Calculated properties

MgSr2H6 (P-3m1)
functional: HSE06
computed minimum direct energy gap: 4.14 eV

AlGa2Te3 (C2/m)
functional: HSE06
computed minimum direct energy gap: 2.01 eV

CoRa3O5 (I4/mcm)
functional: r2SCAN+U
computed minimum direct energy gap: 0.90 eV

Rb5IO6 (Cm)
functional: r²SCAN
computed minimum direct energy gap: 2.26 eV

MgS2O6 (P2_1/c)
functional: HSE06
computed minimum direct energy gap: 7.42 eV

Cu2YNa3Se4 (P2_1/m)
functional: HSE06
computed minimum direct energy gap: 1.86 eV
density: 4.57 g/cm3
energy above the convex hull of competing phases: 41 meV per atom

CoF2 (P4_2/mnm)
functional: r2SCAN+rVV10
computed minimum direct energy gap: 1.77 eV

InTl2Br3 (Cmcm)
functional: HSE06
computed minimum direct energy gap: 2.29 eV

Ba4Ac2GeTe5 (P-3m1)
functional: HSE06
computed minimum direct energy gap: 0.67 eV

MnLiO2 (Pmmn)
functional: r2SCANh
computed minimum direct energy gap: 2.86 eV
density: 4.29 g/cm3
expt.: density = 4.2 g/cm³ (orthorhombic)

Sr3TeS2 (P-3m1)
functional: HSE06
computed minimum direct energy gap: 3.02 eV

WO3 (Pnma)
functional: r2SCAN+rVV10
computed minimum direct energy gap: 2.63 eV
expt.: WO3 (P21/c): smallest direct gap = 3.5 eV (direct optical gap, photoelectrochemical)